Calculated properties

We ran optB88-vdW on cubic perovskite LaGaO3 and found that its modulus of rigidity (Hill average) is 108.2 GPa, its Hill-averaged Young's modulus is 270.5 GPa, its stiffness matrix element C11 is 318.1 GPa, its stiffness matrix element C12 is 111.5 GPa and its stiffness matrix element C44 is 111.6 GPa.
When ordered Cd0.8Hg0.2S (Cm) is calculated with Stillinger-Weber (force field), the atomic volume is 24.9 A^3/atom.
When InTe (indium telluride) (P63/mmc) is calculated with PW91, the N(E) within ~0.2 eV of EF is 0.319 states/eV per atom and the average Fermi velocity is 8.236 10⁵ m/s.
We ran PET-OMat-S (machine-learned potential) on HfWO5 (hafnium tungsten oxide) (Pm) ((100) in-plane biaxial strain of +3%) (remark: doubtful) and found that its ΔE vs. the undeformed cell is 17.03 meV/atom and its average of the two in-plane principal stresses (tension taken as positive) is 5.268 GPa.
When BP (R-3m) is calculated with PET-MAD-S 1.6+D3(BJ) (machine-learned potential), the stiffness matrix element C44 is 135.9 GPa.
We ran SevenNet-0 (machine-learned potential) on SrAgMnAs2 (I-4m2) and found that its lowest zone-center optical phonon frequency (negative if imaginary) is 48.63 1/cm.
We ran SevenNet-l3i5 (machine-learned potential) on Ru2FeNiSi8 (ruthenium iron nickel silicide) (R3m) and found that its formation energy per atom is -0.41 eV/atom.
We ran PET-OMat-S (machine-learned potential) on W2TeO9 (P4/mmm) (remark: without LO-TO splitting) and found that its highest Γ-point phonon frequency is 951 1/cm.
We ran PBE on InGaPAs (I212121) and found that its computed direct gap Eg,dir is 0.301 eV.
When PtCu (Cmmm) is calculated with LDA (remark: doubtful: it includes the strain energy of another functional's geometry), the formation energy per atom is -0.03 eV/atom.
When NaHgCl2 (sodium mercury chloride) (P4/mmm) is calculated with PBE, the formation energy per atom is -1.06 eV/atom.
We ran PET-MAD-S 1.6 (machine-learned potential) on Li2TiMoO6 (P4/mmm) and found that its atomic volume is 11.2 A^3/atom.
Experiment gives Fe3Si (D0_3, Fm-3m) a saturation moment per atom of 1.27 μB (6.5 K, bulk, prepared at 800 C). When Fe3Si (iron silicide) (P63/mmc) is calculated with optB86b-vdW, the magnetic moment is 1.15 μB/atom.
When Pb2HfTiO6 (Pmm2) (-1.2% biaxial strain in the (100) plane) is calculated with PBE (remark: doubtful), the electron band mass is 1.12 m0.
We ran PBEsol on CuZnO2 (copper zinc oxide) (P3m1) ([1-100], [0001] shear strain component = +1.12%) and found that its N(E) within ~0.4 eV of EF is 0.697 states/eV per atom, its ΔE vs. the undeformed cell is 0.091 meV/atom and its τ is 0.234 GPa.
When intermetallic PdCoGaAl (P4mm) (at 8 gigapascals) is calculated with PET-OMat-S (machine-learned potential), the atomic volume is 12.7 A^3/atom.